Relaxed structures from a DFT study of the reaction N-H* + N-Ta(NH2)4* → (N)2Ta(NH2)3* + NH3 (condensation; following N-H* + TaCl5 → N-TaCl4* + HCl and then N-TaCl4* + NH3 → N-TaCl3(NH2)* + HCl and then N-TaCl3(NH2)* + NH3 → N-TaCl2(NH2)2* + HCl and then N-TaCl2(NH2)2* + NH3 → N-TaCl(NH2)3* + HCl and then N-TaCl(NH2)3* + NH3 → N-Ta(NH2)4* + HCl; the grafted Ta is bonded to one N of the surface) on AlN(10-10), with one NH2 on each top Al and one H on each top N

They can include metastable forms and reference structures, such as a clean host or a free molecule. Learned potentials proposed many of the starting structures, and made any amorphous part.

A slab (Al48Cl3H37N61Ta), relaxed in r2SCAN+rVV10 with the first 72 atoms held:
150
Lattice="10.556 0 0 -4.6852 8.7729 0 0 0 30" pbc="T T F"
H 1.182 0.505 6
H 3.919 1.971 6
H 6.657 3.428 6
H -1.161 4.895 6
H 1.577 6.352 6
H 4.315 7.818 6
H 2.739 0.37 6.476
H 5.476 1.83 6.475
H 8.215 3.294 6.476
H 0.396 4.754 6.476
H 3.135 6.218 6.476
H 5.872 7.679 6.476
N 1.778 0.233 6.77
N 4.515 1.695 6.77
N 7.253 3.156 6.771
N -0.566 4.62 6.77
N 2.173 6.081 6.771
N 4.91 7.544 6.77
H 8.093 1.277 7.665
H 0.274 2.738 7.665
H 3.012 4.201 7.665
H 5.75 5.662 7.665
H -2.068 7.125 7.665
H 0.67 8.586 7.665
Al 1.391 0.721 8.49
Al 4.128 2.183 8.49
Al 6.866 3.645 8.49
Al -0.952 5.107 8.49
Al 1.786 6.569 8.49
Al 4.524 8.031 8.49
N 8.298 0.921 8.607
N 0.48 2.384 8.607
N 3.218 3.846 8.607
N 5.956 5.308 8.607
N -1.863 6.77 8.607
N 0.875 8.232 8.607
N 3.023 0.95 9.423
N 5.761 2.412 9.423
N -2.057 3.875 9.423
N 0.681 5.337 9.423
N 3.418 6.799 9.423
N -4.4 8.261 9.423
Al 6.633 0.752 9.457
Al 9.371 2.214 9.457
Al 1.553 3.676 9.457
Al 4.29 5.138 9.457
Al 7.028 6.6 9.457
Al -0.79 8.062 9.457
Al 0.003 0.001 11.213
N 6.924 0.212 11.232
Al 2.741 1.463 11.213
N -0.894 1.674 11.232
Al 5.479 2.925 11.213
N 1.843 3.136 11.232
Al -2.339 4.387 11.213
N 4.581 4.598 11.232
Al 0.398 5.849 11.213
N -3.237 6.06 11.232
Al 3.136 7.311 11.213
N -0.499 7.522 11.232
Al 5.278 0.001 12.131
N 1.648 0.213 12.116
Al 8.016 1.463 12.131
N 4.386 1.676 12.116
Al 0.198 2.925 12.131
N 7.124 3.138 12.116
Al 2.936 4.387 12.131
N -0.694 4.6 12.116
Al 5.673 5.849 12.131
N 2.043 6.062 12.116
Al -2.145 7.311 12.131
N 4.781 7.524 12.116
Al 1.37 0.731 13.907
N 8.294 0.943 13.921
Al 4.107 2.191 13.905
N 0.478 2.406 13.917
Al 6.844 3.656 13.904
N 3.215 3.868 13.915
Al -0.971 5.122 13.906
N 5.949 5.33 13.916
Al 1.766 6.58 13.909
N -1.865 6.796 13.92
Al 4.5 8.041 13.908
N 0.872 8.253 13.923
Al 6.648 0.726 14.823
N 3.015 0.939 14.806
Al -1.165 2.195 14.811
N 5.756 2.399 14.8
Al 1.57 3.66 14.816
N -2.062 3.866 14.799
Al 4.303 5.118 14.82
N 0.674 5.334 14.81
Al -3.515 6.583 14.813
N 3.409 6.795 14.816
Al -0.77 8.041 14.831
N 6.144 8.257 14.812
Al 10.539 0.018 16.589
N 6.936 0.21 16.625
Al 2.733 1.49 16.581
N -0.889 1.682 16.608
Al 5.455 2.944 16.571
N 1.847 3.14 16.595
Al -2.355 4.42 16.569
N 4.582 4.598 16.598
Al 0.391 5.871 16.595
N -3.235 6.069 16.591
Al 3.121 7.314 16.604
N -0.485 7.529 16.627
N 1.648 0.204 17.427
N 4.399 1.65 17.422
N 7.129 3.121 17.412
N -0.696 4.585 17.424
N 2.055 6.023 17.449
N 4.793 7.495 17.448
Al 8.019 1.476 17.477
Al 0.224 2.934 17.523
Al 5.698 5.808 17.534
Al -2.135 7.294 17.532
Al 2.961 4.348 17.56
Al 0.608 8.766 17.574
H 6.878 3.504 18.339
H 1.505 0.468 18.403
H 4.166 2.019 18.359
H -0.901 4.946 18.367
H 1.9 6.336 18.415
H 4.632 7.681 18.444
N 3.314 3.723 19.231
N 6.08 5.223 19.214
N -1.874 6.792 19.248
N 8.434 1.243 19.33
N 0.381 2.53 19.309
N 0.953 8.378 19.32
H 9.401 1.639 19.501
H 7.03 5.368 19.537
H 1.292 2.225 19.638
H 4.252 3.894 19.576
H 8.452 0.282 19.704
H -0.971 6.948 19.674
H 0.147 3.3 19.932
H 7.796 1.708 19.98
H 2.686 3.99 19.98
H 5.461 5.437 19.986
H -2.562 6.934 19.974
Cl 3.667 7.134 20.701
Ta 1.271 7.901 20.997
Cl 0.885 5.52 21.069
H -1.265 8.68 21.351
N -0.477 8.262 21.823
Cl 6.95 0.976 22.143
H -0.69 8.141 22.805

A slab (Al48Cl3H37N61Ta), relaxed in r2SCAN+rVV10 with the first 72 atoms held:
150
Lattice="10.556 0 0 -4.6852 8.7729 0 0 0 30" pbc="T T F"
H 1.182 0.505 6
H 3.919 1.971 6
H 6.657 3.428 6
H -1.161 4.895 6
H 1.577 6.352 6
H 4.315 7.818 6
H 2.739 0.37 6.476
H 5.476 1.83 6.475
H 8.215 3.294 6.476
H 0.396 4.754 6.476
H 3.135 6.218 6.476
H 5.872 7.679 6.476
N 1.778 0.233 6.77
N 4.515 1.695 6.77
N 7.253 3.156 6.771
N -0.566 4.62 6.77
N 2.173 6.081 6.771
N 4.91 7.544 6.77
H 8.093 1.277 7.665
H 0.274 2.738 7.665
H 3.012 4.201 7.665
H 5.75 5.662 7.665
H -2.068 7.125 7.665
H 0.67 8.586 7.665
Al 1.391 0.721 8.49
Al 4.128 2.183 8.49
Al 6.866 3.645 8.49
Al -0.952 5.107 8.49
Al 1.786 6.569 8.49
Al 4.524 8.031 8.49
N 8.298 0.921 8.607
N 0.48 2.384 8.607
N 3.218 3.846 8.607
N 5.956 5.308 8.607
N -1.863 6.77 8.607
N 0.875 8.232 8.607
N 3.023 0.95 9.423
N 5.761 2.412 9.423
N -2.057 3.875 9.423
N 0.681 5.337 9.423
N 3.418 6.799 9.423
N -4.4 8.261 9.423
Al 6.633 0.752 9.457
Al 9.371 2.214 9.457
Al 1.553 3.676 9.457
Al 4.29 5.138 9.457
Al 7.028 6.6 9.457
Al -0.79 8.062 9.457
Al 0.003 0.001 11.213
N 6.924 0.212 11.232
Al 2.741 1.463 11.213
N -0.894 1.674 11.232
Al 5.479 2.925 11.213
N 1.843 3.136 11.232
Al -2.339 4.387 11.213
N 4.581 4.598 11.232
Al 0.398 5.849 11.213
N -3.237 6.06 11.232
Al 3.136 7.311 11.213
N -0.499 7.522 11.232
Al 5.278 0.001 12.131
N 1.648 0.213 12.116
Al 8.016 1.463 12.131
N 4.386 1.676 12.116
Al 0.198 2.925 12.131
N 7.124 3.138 12.116
Al 2.936 4.387 12.131
N -0.694 4.6 12.116
Al 5.673 5.849 12.131
N 2.043 6.062 12.116
Al -2.145 7.311 12.131
N 4.781 7.524 12.116
Al 1.37 0.731 13.907
N 8.295 0.944 13.92
Al 4.107 2.193 13.906
N 0.478 2.406 13.918
Al 6.845 3.657 13.905
N 3.215 3.869 13.918
Al -0.972 5.12 13.906
N 5.949 5.33 13.916
Al 1.766 6.58 13.909
N -1.867 6.794 13.919
Al 4.501 8.042 13.908
N 0.872 8.253 13.921
Al 6.649 0.729 14.818
N 3.014 0.94 14.806
Al -1.166 2.196 14.814
N 5.755 2.402 14.801
Al 1.571 3.659 14.819
N -2.063 3.867 14.802
Al 4.305 5.118 14.822
N 0.674 5.331 14.808
Al -3.515 6.581 14.815
N 3.41 6.794 14.817
Al -0.772 8.04 14.825
N 6.144 8.256 14.813
Al 10.541 0.021 16.589
N 6.935 0.213 16.615
Al 2.73 1.489 16.581
N -0.887 1.683 16.609
Al 5.46 2.945 16.576
N 1.851 3.143 16.602
Al -2.357 4.417 16.576
N 4.586 4.601 16.604
Al 0.386 5.867 16.589
N -3.24 6.068 16.595
Al 3.115 7.32 16.601
N -0.489 7.525 16.614
N 1.649 0.202 17.431
N 4.397 1.65 17.418
N 7.132 3.115 17.422
N -0.695 4.582 17.429
N 2.05 6.027 17.444
Al 8.021 1.464 17.485
Al 0.226 2.931 17.532
Al 5.696 5.815 17.542
Al -2.132 7.293 17.534
N 4.785 7.502 17.455
Al 2.964 4.358 17.561
Al 0.604 8.761 17.557
H 6.896 3.512 18.347
H 1.503 0.471 18.406
H 4.181 1.993 18.365
H -0.902 4.94 18.373
H 1.86 6.345 18.403
H 4.643 7.729 18.442
N 3.344 3.816 19.246
N 6.104 5.271 19.227
N -1.854 6.767 19.241
N 8.445 1.18 19.326
N 0.409 2.5 19.307
N 0.951 8.363 19.285
H 9.426 1.522 19.49
H 1.327 2.222 19.639
H 4.291 3.813 19.598
H 7.04 5.488 19.556
H -0.913 6.903 19.591
H 8.367 0.222 19.754
H 7.846 1.719 19.957
H 0.123 3.226 19.959
H 2.716 3.979 20.021
H 5.475 5.32 20.014
H -2.448 7.074 20
H 3.554 6.629 20.578
N 3.325 7.57 20.884
Cl 0.966 5.607 20.964
Ta 1.288 8.002 20.991
H 3.89 7.77 21.703
Cl 6.677 1.285 21.971
Cl -0.743 8.19 22.188

A slab (Al48Cl3H37N61Ta), relaxed in r2SCAN+rVV10 with the first 72 atoms held:
150
Lattice="10.556 0 0 -4.6852 8.7729 0 0 0 30" pbc="T T F"
H 1.182 0.505 6
H 3.92 1.971 6
H 6.657 3.428 6
H -1.161 4.895 6
H 1.577 6.352 6
H 4.315 7.818 6
H 2.739 0.37 6.476
H 5.476 1.83 6.475
H 8.215 3.294 6.476
H 0.396 4.754 6.476
H 3.135 6.218 6.476
H 5.872 7.679 6.476
N 1.778 0.233 6.77
N 4.515 1.695 6.77
N 7.253 3.156 6.77
N -0.566 4.62 6.77
N 2.173 6.081 6.771
N 4.91 7.544 6.77
H 8.093 1.277 7.665
H 0.274 2.738 7.665
H 3.012 4.201 7.665
H 5.75 5.662 7.665
H -2.068 7.125 7.665
H 0.67 8.586 7.665
Al 1.391 0.721 8.49
Al 4.128 2.183 8.49
Al 6.866 3.645 8.49
Al -0.952 5.107 8.49
Al 1.786 6.569 8.49
Al 4.524 8.031 8.49
N 8.298 0.921 8.608
N 0.48 2.384 8.607
N 3.218 3.846 8.607
N 5.956 5.308 8.607
N -1.863 6.77 8.607
N 0.875 8.232 8.607
N 3.023 0.95 9.423
N 5.761 2.412 9.423
N -2.057 3.875 9.423
N 0.681 5.337 9.423
N 3.418 6.799 9.423
N -4.4 8.261 9.423
Al 6.633 0.752 9.457
Al 9.371 2.214 9.457
Al 1.553 3.676 9.457
Al 4.29 5.138 9.457
Al 7.028 6.6 9.457
Al -0.79 8.062 9.457
Al 0.003 0.001 11.213
N 6.924 0.212 11.232
Al 2.741 1.463 11.213
N -0.894 1.674 11.232
Al 5.479 2.925 11.213
N 1.844 3.136 11.232
Al -2.339 4.387 11.213
N 4.581 4.598 11.232
Al 0.398 5.849 11.213
N -3.237 6.06 11.232
Al 3.136 7.311 11.213
N -0.499 7.522 11.232
Al 5.278 0.001 12.131
N 1.648 0.214 12.116
Al 8.016 1.463 12.131
N 4.386 1.676 12.116
Al 0.198 2.925 12.131
N 7.124 3.138 12.116
Al 2.936 4.387 12.131
N -0.694 4.6 12.116
Al 5.673 5.849 12.131
N 2.043 6.062 12.116
Al -2.145 7.311 12.131
N 4.781 7.524 12.116
Al 1.37 0.731 13.907
N 8.294 0.943 13.921
Al 4.107 2.191 13.905
N 0.479 2.406 13.917
Al 6.845 3.656 13.904
N 3.215 3.867 13.916
Al -0.971 5.121 13.907
N 5.95 5.33 13.916
Al 1.766 6.58 13.909
N -1.865 6.795 13.921
Al 4.5 8.041 13.908
N 0.872 8.253 13.923
Al 6.649 0.726 14.822
N 3.015 0.939 14.806
Al -1.165 2.195 14.812
N 5.756 2.399 14.799
Al 1.57 3.66 14.816
N -2.062 3.866 14.799
Al 4.303 5.118 14.82
N 0.674 5.333 14.811
Al -3.515 6.582 14.814
N 3.41 6.795 14.816
Al -0.77 8.04 14.831
N 6.144 8.257 14.812
Al 10.539 0.018 16.59
N 6.937 0.21 16.625
Al 2.733 1.489 16.58
N -0.888 1.681 16.608
Al 5.456 2.943 16.572
N 1.848 3.14 16.595
Al -2.354 4.419 16.57
N 4.582 4.597 16.598
Al 0.391 5.87 16.595
N -3.236 6.069 16.592
Al 3.122 7.314 16.604
N -0.485 7.528 16.627
N 1.648 0.204 17.426
N 4.399 1.649 17.421
N 7.129 3.121 17.412
N -0.695 4.583 17.425
N 2.056 6.022 17.448
N 4.793 7.495 17.449
Al 8.019 1.476 17.477
Al 0.225 2.933 17.524
Al 5.698 5.807 17.535
Al -2.134 7.294 17.534
Al 2.961 4.347 17.559
Al 0.608 8.766 17.573
H 6.878 3.502 18.34
H 1.505 0.467 18.403
H 4.167 2.018 18.358
H -0.9 4.944 18.369
H 1.903 6.335 18.415
H 4.631 7.68 18.445
N 3.316 3.721 19.229
N 6.076 5.222 19.216
N -1.877 6.793 19.25
N 8.435 1.247 19.331
N 0.386 2.528 19.31
N 0.954 8.379 19.318
H 9.403 1.642 19.501
H 7.025 5.365 19.541
H 1.293 2.213 19.638
H 4.254 3.894 19.573
H 8.451 0.287 19.707
H -0.978 6.951 19.683
H 0.159 3.299 19.934
H 7.797 1.716 19.978
H 2.688 3.985 19.981
H 5.456 5.439 19.986
H -2.569 6.937 19.972
Cl 3.668 7.147 20.712
Ta 1.265 7.909 20.998
Cl 0.885 5.527 21.087
H -1.264 8.714 21.34
N -0.49 8.269 21.811
Cl 6.936 0.993 22.136
H -0.723 8.116 22.784

A slab (Al48Cl2H39N62Ta), relaxed in r2SCAN+rVV10 with the first 72 atoms held:
152
Lattice="10.556 0 0 -4.6852 8.7729 0 0 0 30" pbc="T T F"
H 1.182 0.505 6
H 3.92 1.971 6
H 6.657 3.428 6
H -1.161 4.895 6
H 1.577 6.352 6
H 4.315 7.818 6
H 2.739 0.37 6.476
H 5.476 1.83 6.475
H 8.215 3.294 6.476
H 0.396 4.754 6.476
H 3.135 6.218 6.476
H 5.872 7.679 6.476
N 1.778 0.233 6.77
N 4.515 1.695 6.77
N 7.253 3.156 6.77
N -0.566 4.62 6.77
N 2.173 6.081 6.771
N 4.91 7.544 6.77
H 8.093 1.277 7.665
H 0.274 2.738 7.665
H 3.012 4.201 7.665
H 5.75 5.662 7.665
H -2.068 7.125 7.665
H 0.67 8.586 7.665
Al 1.391 0.721 8.49
Al 4.128 2.183 8.49
Al 6.866 3.645 8.49
Al -0.952 5.107 8.49
Al 1.786 6.569 8.49
Al 4.524 8.031 8.49
N 8.298 0.921 8.608
N 0.48 2.384 8.607
N 3.218 3.846 8.607
N 5.956 5.308 8.607
N -1.863 6.77 8.607
N 0.875 8.232 8.607
N 3.023 0.95 9.423
N 5.761 2.412 9.423
N -2.057 3.875 9.423
N 0.681 5.337 9.423
N 3.418 6.799 9.423
N -4.4 8.261 9.423
Al 6.633 0.752 9.457
Al 9.371 2.214 9.457
Al 1.553 3.676 9.457
Al 4.29 5.138 9.457
Al 7.028 6.6 9.457
Al -0.79 8.062 9.457
Al 0.003 0.001 11.213
N 6.924 0.212 11.232
Al 2.741 1.463 11.213
N -0.894 1.674 11.232
Al 5.479 2.925 11.213
N 1.844 3.136 11.232
Al -2.339 4.387 11.213
N 4.581 4.598 11.232
Al 0.398 5.849 11.213
N -3.237 6.06 11.232
Al 3.136 7.311 11.213
N -0.499 7.522 11.232
Al 5.278 0.001 12.131
N 1.648 0.214 12.116
Al 8.016 1.463 12.131
N 4.386 1.676 12.116
Al 0.198 2.925 12.131
N 7.124 3.138 12.116
Al 2.936 4.387 12.131
N -0.694 4.6 12.116
Al 5.673 5.849 12.131
N 2.043 6.062 12.116
Al -2.145 7.311 12.131
N 4.781 7.524 12.116
Al 1.37 0.732 13.908
N 8.295 0.943 13.921
Al 4.106 2.192 13.905
N 0.478 2.406 13.919
Al 6.844 3.656 13.904
N 3.214 3.868 13.917
Al -0.971 5.121 13.906
N 5.95 5.33 13.917
Al 1.766 6.58 13.908
N -1.866 6.795 13.92
Al 4.501 8.042 13.908
N 0.872 8.253 13.922
Al 6.649 0.727 14.819
N 3.014 0.941 14.808
Al -1.165 2.194 14.815
N 5.755 2.4 14.8
Al 1.57 3.659 14.819
N -2.062 3.865 14.8
Al 4.303 5.117 14.821
N 0.674 5.332 14.808
Al -3.515 6.583 14.814
N 3.411 6.794 14.813
Al -0.771 8.042 14.83
N 6.144 8.258 14.814
Al 10.537 0.018 16.592
N 6.94 0.212 16.616
Al 2.734 1.489 16.584
N -0.89 1.682 16.616
Al 5.454 2.941 16.573
N 1.846 3.139 16.601
Al -2.355 4.42 16.569
N 4.581 4.595 16.601
Al 0.39 5.874 16.59
N -3.234 6.07 16.594
Al 3.12 7.316 16.598
N -0.487 7.531 16.621
N 1.646 0.204 17.431
N 4.401 1.645 17.428
N 7.128 3.123 17.414
N -0.696 4.588 17.422
N 2.054 6.023 17.441
N 4.792 7.491 17.448
Al 8.013 1.475 17.479
Al 0.221 2.937 17.53
Al 5.7 5.806 17.532
Al -2.131 7.295 17.533
Al 2.957 4.352 17.562
Al 0.617 8.758 17.577
H 6.88 3.5 18.343
H 1.507 0.467 18.408
H 4.174 2.014 18.365
H -0.902 4.956 18.362
H 1.885 6.365 18.397
H 4.632 7.671 18.444
N 3.307 3.743 19.241
N 6.086 5.233 19.219
N 8.405 1.226 19.337
N 0.36 2.566 19.326
N -1.841 6.803 19.25
N 0.992 8.317 19.289
H 9.333 1.687 19.536
H 7.039 5.374 19.533
H 4.244 3.93 19.583
H -0.932 7.009 19.644
H 8.505 0.252 19.657
H 1.253 2.222 19.664
H 0.169 3.366 19.926
H 7.708 1.57 20.008
H 2.676 4.017 19.987
H 5.474 5.479 19.988
H -2.517 6.931 19.991
Cl 3.734 7.152 20.763
Ta 1.308 7.92 21.008
H 3.489 0.072 21.273
Cl 0.897 5.55 21.278
N -0.409 8.491 21.796
N 6.95 0.684 21.942
H 7.915 0.655 22.236
H 6.449 1.41 22.431
H -0.637 8.46 22.781

A slab (Al48Cl2H39N62Ta), relaxed in r2SCAN+rVV10 with the first 72 atoms held:
152
Lattice="10.556 0 0 -4.6852 8.7729 0 0 0 30" pbc="T T F"
H 1.182 0.505 6
H 3.92 1.971 6
H 6.657 3.428 6
H -1.161 4.895 6
H 1.577 6.352 6
H 4.315 7.818 6
H 2.739 0.37 6.476
H 5.476 1.83 6.475
H 8.215 3.294 6.476
H 0.396 4.754 6.476
H 3.135 6.218 6.476
H 5.872 7.679 6.476
N 1.778 0.233 6.77
N 4.515 1.695 6.77
N 7.253 3.156 6.77
N -0.566 4.62 6.77
N 2.173 6.081 6.771
N 4.91 7.544 6.77
H 8.093 1.277 7.665
H 0.274 2.738 7.665
H 3.012 4.201 7.665
H 5.75 5.662 7.665
H -2.068 7.125 7.665
H 0.67 8.586 7.665
Al 1.391 0.721 8.49
Al 4.128 2.183 8.49
Al 6.866 3.645 8.49
Al -0.952 5.107 8.49
Al 1.786 6.569 8.49
Al 4.524 8.031 8.49
N 8.298 0.921 8.608
N 0.48 2.384 8.607
N 3.218 3.846 8.607
N 5.956 5.308 8.607
N -1.863 6.77 8.607
N 0.875 8.232 8.607
N 3.023 0.95 9.423
N 5.761 2.412 9.423
N -2.057 3.875 9.423
N 0.681 5.337 9.423
N 3.418 6.799 9.423
N -4.4 8.261 9.423
Al 6.633 0.752 9.457
Al 9.371 2.214 9.457
Al 1.553 3.676 9.457
Al 4.29 5.138 9.457
Al 7.028 6.6 9.457
Al -0.79 8.062 9.457
Al 0.003 0.001 11.213
N 6.924 0.212 11.232
Al 2.741 1.463 11.213
N -0.894 1.674 11.232
Al 5.479 2.925 11.213
N 1.844 3.136 11.232
Al -2.339 4.387 11.213
N 4.581 4.598 11.232
Al 0.398 5.849 11.213
N -3.237 6.06 11.232
Al 3.136 7.311 11.213
N -0.499 7.522 11.232
Al 5.278 0.001 12.131
N 1.648 0.214 12.116
Al 8.016 1.463 12.131
N 4.386 1.676 12.116
Al 0.198 2.925 12.131
N 7.124 3.138 12.116
Al 2.936 4.387 12.131
N -0.694 4.6 12.116
Al 5.673 5.849 12.131
N 2.043 6.062 12.116
Al -2.145 7.311 12.131
N 4.781 7.524 12.116
Al 1.37 0.731 13.907
N 8.295 0.944 13.92
Al 4.107 2.192 13.905
N 0.477 2.406 13.918
Al 6.845 3.656 13.905
N 3.215 3.868 13.916
Al -0.971 5.12 13.907
N 5.95 5.331 13.917
Al 1.766 6.58 13.909
N -1.867 6.794 13.919
Al 4.5 8.041 13.909
N 0.873 8.253 13.92
Al 6.649 0.727 14.82
N 3.015 0.939 14.803
Al -1.166 2.195 14.815
N 5.756 2.401 14.8
Al 1.571 3.659 14.817
N -2.063 3.866 14.804
Al 4.305 5.118 14.822
N 0.674 5.331 14.808
Al -3.514 6.581 14.816
N 3.41 6.795 14.817
Al -0.771 8.04 14.826
N 6.144 8.256 14.814
Al 10.538 0.02 16.589
N 6.936 0.215 16.618
Al 2.735 1.488 16.578
N -0.891 1.682 16.615
Al 5.455 2.941 16.574
N 1.85 3.139 16.597
Al -2.352 4.418 16.576
N 4.586 4.598 16.6
Al 0.39 5.87 16.591
N -3.236 6.067 16.596
Al 3.114 7.318 16.604
N -0.49 7.524 16.614
N 1.647 0.204 17.423
N 4.4 1.645 17.418
N 7.127 3.123 17.424
N -0.693 4.585 17.43
N 2.055 6.02 17.443
Al 8.014 1.471 17.486
Al 0.227 2.933 17.527
Al 5.698 5.81 17.535
Al -2.13 7.293 17.533
N 4.788 7.496 17.452
Al 2.961 4.35 17.559
Al 0.603 8.755 17.571
H 1.526 0.462 18.403
H 4.164 2.023 18.352
H 6.888 3.5 18.354
H -0.887 4.95 18.375
H 1.869 6.343 18.402
H 4.646 7.697 18.445
N 3.361 3.733 19.223
N 6.067 5.273 19.239
N 8.44 1.247 19.342
N 0.357 2.558 19.321
N -1.863 6.814 19.257
N 0.982 8.32 19.278
H 9.373 1.731 19.514
H 4.29 3.969 19.554
H 7.02 5.436 19.551
H 8.557 0.29 19.696
H 1.186 2.103 19.686
H -0.964 7.068 19.653
H 0.25 3.381 19.911
H 7.752 1.605 20.013
H 2.719 3.945 19.979
H 5.452 5.539 19.999
H -2.545 7.04 19.969
Cl 0.985 5.495 20.981
Ta 1.358 7.951 20.991
Cl 3.746 7.329 21.078
H 5.921 1.857 21.211
N 6.384 1.056 21.621
N -0.295 7.887 22.134
H -0.859 7.06 22.26
H -0.77 8.705 22.483
H 6.631 1.282 22.578

A slab (Al48Cl2H39N62Ta), relaxed in r2SCAN+rVV10 with the first 72 atoms held:
152
Lattice="10.556 0 0 -4.6852 8.7729 0 0 0 30" pbc="T T F"
H 1.182 0.505 6
H 3.92 1.971 6
H 6.657 3.428 6
H -1.161 4.895 6
H 1.577 6.352 6
H 4.315 7.818 6
H 2.739 0.37 6.476
H 5.476 1.83 6.475
H 8.215 3.294 6.476
H 0.396 4.754 6.476
H 3.135 6.218 6.476
H 5.872 7.679 6.476
N 1.778 0.233 6.77
N 4.515 1.695 6.77
N 7.253 3.156 6.77
N -0.566 4.62 6.77
N 2.173 6.081 6.771
N 4.91 7.544 6.77
H 8.093 1.277 7.665
H 0.274 2.738 7.665
H 3.012 4.201 7.665
H 5.75 5.662 7.665
H -2.068 7.125 7.665
H 0.67 8.586 7.665
Al 1.391 0.721 8.49
Al 4.128 2.183 8.49
Al 6.866 3.645 8.49
Al -0.952 5.107 8.49
Al 1.786 6.569 8.49
Al 4.524 8.031 8.49
N 8.298 0.921 8.608
N 0.48 2.384 8.607
N 3.218 3.846 8.607
N 5.956 5.308 8.607
N -1.863 6.77 8.607
N 0.875 8.232 8.607
N 3.023 0.95 9.423
N 5.761 2.412 9.423
N -2.057 3.875 9.423
N 0.681 5.337 9.423
N 3.418 6.799 9.423
N -4.4 8.261 9.423
Al 6.633 0.752 9.457
Al 9.371 2.214 9.457
Al 1.553 3.676 9.457
Al 4.29 5.138 9.457
Al 7.028 6.6 9.457
Al -0.79 8.062 9.457
Al 0.003 0.001 11.213
N 6.924 0.212 11.232
Al 2.741 1.463 11.213
N -0.894 1.674 11.232
Al 5.479 2.925 11.213
N 1.844 3.136 11.232
Al -2.339 4.387 11.213
N 4.581 4.598 11.232
Al 0.398 5.849 11.213
N -3.237 6.06 11.232
Al 3.136 7.311 11.213
N -0.499 7.522 11.232
Al 5.278 0.001 12.131
N 1.648 0.214 12.116
Al 8.016 1.463 12.131
N 4.386 1.676 12.116
Al 0.198 2.925 12.131
N 7.124 3.138 12.116
Al 2.936 4.387 12.131
N -0.694 4.6 12.116
Al 5.673 5.849 12.131
N 2.043 6.062 12.116
Al -2.145 7.311 12.131
N 4.781 7.524 12.116
Al 1.369 0.731 13.907
N 8.295 0.943 13.919
Al 4.107 2.192 13.905
N 0.478 2.406 13.917
Al 6.846 3.657 13.904
N 3.215 3.868 13.917
Al -0.971 5.121 13.907
N 5.951 5.331 13.917
Al 1.766 6.58 13.909
N -1.866 6.794 13.92
Al 4.501 8.041 13.909
N 0.872 8.253 13.921
Al 6.649 0.727 14.819
N 3.014 0.939 14.803
Al -1.166 2.196 14.813
N 5.757 2.401 14.799
Al 1.57 3.66 14.817
N -2.063 3.867 14.804
Al 4.306 5.118 14.82
N 0.674 5.333 14.81
Al -3.514 6.58 14.819
N 3.41 6.794 14.818
Al -0.772 8.039 14.829
N 6.144 8.255 14.812
Al 10.541 0.02 16.588
N 6.935 0.21 16.615
Al 2.728 1.489 16.575
N -0.887 1.682 16.606
Al 5.462 2.946 16.571
N 1.849 3.143 16.598
Al -2.354 4.415 16.579
N 4.588 4.601 16.6
Al 0.388 5.868 16.594
N -3.236 6.068 16.601
Al 3.116 7.317 16.603
N -0.489 7.525 16.62
N 1.649 0.203 17.428
N 4.395 1.656 17.405
N 7.134 3.11 17.424
N -0.694 4.581 17.431
Al 8.023 1.458 17.484
Al 0.224 2.93 17.528
Al 5.696 5.815 17.539
N 2.053 6.023 17.451
Al -2.131 7.296 17.542
N 4.787 7.499 17.454
Al 2.966 4.352 17.557
Al 0.603 8.768 17.56
H 1.488 0.49 18.396
H 4.183 1.984 18.357
H 6.893 3.497 18.351
H -0.892 4.941 18.376
H 1.869 6.333 18.414
H 4.641 7.72 18.443
N 3.341 3.777 19.239
N 6.09 5.262 19.226
N 8.471 1.147 19.314
N 0.453 2.475 19.294
N -1.859 6.786 19.258
N 0.903 8.423 19.302
H 9.459 1.452 19.475
H 1.423 2.349 19.571
H 4.301 3.779 19.562
H 7.03 5.435 19.564
H 8.375 0.183 19.736
H -0.944 6.967 19.655
H 7.898 1.687 19.971
H 0.099 3.152 19.966
H 2.755 4.061 20.014
H 5.455 5.329 20.008
H -2.525 6.99 19.991
H 3.616 6.627 20.793
Cl 1.076 5.602 20.939
N 3.374 7.602 20.933
Ta 1.297 8.031 20.995
H -1.254 8.587 21.596
H 3.957 7.957 21.682
Cl 6.792 1.325 21.978
N -0.413 8.194 21.996
H -0.565 8.018 22.98
